rs-BeO, stress-free, space group Fm-3m, pseudocubic axes a ≤ b ≤ c, single domain at 0 K and fixed strain by PBEsol (remark: this method missed its lab check; the rock-salt cell is probably only metastable; the soft mode is very sensitive to the pseudopotentials) -> static permittivity along a 214, static permittivity along b 214, static permittivity along c 214
Sr3Ti2O7:Ba (Ruddlesden-Popper structure, 2 Ba in place of Sr per 2 f.u.), lowest arrangement found, stress-free, space group I4/mmm, the ideal Ruddlesden-Popper cell's axes a ≤ b, single domain at 0 K and fixed strain by r2SCAN+rVV10 with its own Born charges and ε∞ (remark: this method missed its lab check; functionals disagree over twofold along one direction) -> static permittivity along a 303, static permittivity along b 303, static permittivity along c 30.1
Ruddlesden-Popper Ca3Hf2O7, stress-free, space group Cmc21, the ideal Ruddlesden-Popper cell's axes a ≤ b, single domain at 0 K and fixed strain by LDA (remark: not checked against measurements) -> static permittivity along a 21.5, static permittivity along b 21.5, static permittivity along c 19.2
NdScO3 with the perovskite structure, space group Pnma, unstressed, pseudo-cubic axes ordered a ≤ b ≤ c, fixed-strain monodomain response at 0 K by r2SCAN+rVV10 with its own Born charges and ε∞ -> static permittivity along a 23.3, static permittivity along b 23.2, static permittivity along c 23.2
anatase TiO2 co-doped with 1 Ga and 1 P on Ti sites per 8 formula units, minimum-energy configuration among those examined, no residual stress, sp. gr. P1, anatase parent-cell axes (a ≤ b), monodomain at constant strain and 0 K by r2SCAN+rVV10 with its own Born charges and ε∞ (remark: this method missed its lab check) -> static permittivity along a 35.5, static permittivity along b 33.7, static permittivity along c 15.4
perovskite LaGaO3, stress-free, space group Pnma, pseudocubic axes a ≤ b ≤ c, single domain at 0 K and fixed strain by r2SCAN+rVV10 with PBEsol's Born charges and ε∞ -> static permittivity along a 24.7, static permittivity along b 27.3, static permittivity along c 27.3
rutile phase of SnO2, stress-free, space group P42/mnm, the ideal rutile cell's axes a ≤ b, single domain at 0 K and fixed strain by r2SCAN+rVV10 with PBEsol's Born charges and ε∞ (remark: this method missed its lab check) -> static permittivity along a 12.3, static permittivity along b 12.3, static permittivity along c 10.0
Ruddlesden-Popper-type Ca4Sn3O10, stress-free, space group P21/c, the ideal Ruddlesden-Popper cell's axes a ≤ b, single domain at 0 K and fixed strain by PBEsol (remark: the Ruddlesden-Popper cell can't hold tilts that may lower it) -> static permittivity along a 14.8, static permittivity along b 14.8, static permittivity along c 16.6
Ruddlesden-Popper-type Sr3Ti2O7, stress-free, space group I4/mmm, the ideal Ruddlesden-Popper cell's axes a ≤ b, single domain at 0 K and fixed strain by PBEsol (remark: the same calculation in r2SCAN+rVV10 missed its lab check) -> static permittivity along a 193, static permittivity along b 193, static permittivity along c 29.4
Ruddlesden-Popper-type Ba3Ti2O7, stress-free, space group Fmm2, the ideal Ruddlesden-Popper cell's axes a ≤ b, single domain at 0 K and fixed strain by LDA (remark: the same calculation in r2SCAN+rVV10 missed its lab check; functionals disagree over twofold along one direction; functionals disagree on how polar it is; the cell is polar, so this may be a frozen ferroelectric's response) -> static permittivity along a 253, static permittivity along b 253, static permittivity along c 27.4